{"compound": "CuGa5Se8", "space_group": "P-42m", "system": "temperature: 300, mass of: Ga, mass: 114.8", "method": "Boltzmann equation in r2SCAN, with Ga's mass set to 114.8", "share of the lattice thermal conductivity that is tunnelling between modes at 300 K by the Boltzmann equation in r2SCAN, with one element's mass changed [%]": 2.00, "share of the heat-carrying phonons' scattering that is by four-phonon collisions at 300 K by the Boltzmann equation in r2SCAN, with one element's mass changed [%]": 10.0, "free path beyond which half of the heat is carried at 300 K by the Boltzmann equation in r2SCAN, with one element's mass changed [nm]": 94.2, "lattice thermal conductivity along a at 300 K by the Boltzmann equation in r2SCAN, with one element's mass changed [W/(m K)]": 7.49, "lattice thermal conductivity along b at 300 K by the Boltzmann equation in r2SCAN, with one element's mass changed [W/(m K)]": 7.49, "lattice thermal conductivity along c at 300 K by the Boltzmann equation in r2SCAN, with one element's mass changed [W/(m K)]": 4.62}
{"compound": "MnGa2", "space_group": "P4/mmm", "method": "r2SCAN+DMFT at 600 K with a fixed double counting, paramagnetic, with an assumed rate for phonons", "resistivity at 600 K by DMFT [μΩ cm]": 137, "paramagnet's Seebeck coefficient at 600 K by DMFT [μV/K]": -16}